atomic Si on the stepped Ir(211) surface, 1.4 × 10¹⁴ Si atoms/cm², lowest-energy position by rev-vdW-DF2 -> vibrational frequency of Si in the fixed host (lowest of three modes) 218 cm⁻¹, vibrational frequency of Si in the fixed host (middle of three modes) 239 cm⁻¹, vibrational frequency of Si in the fixed host (highest of three modes) 295 cm⁻¹
transition state of silicon in-diffusion at the (110) surface of tantalum, 1.6 Si atoms/nm², between its most stable site on the surface and that 2.15 to 4.3 Å deep by rev-vdW-DF2 (remark: the saddle leads to a state with a displaced host atom) -> vibrational frequency of Si in the fixed host (lower of two modes across the path) 402 cm⁻¹, vibrational frequency of Si in the fixed host (higher of two modes across the path) 534 cm⁻¹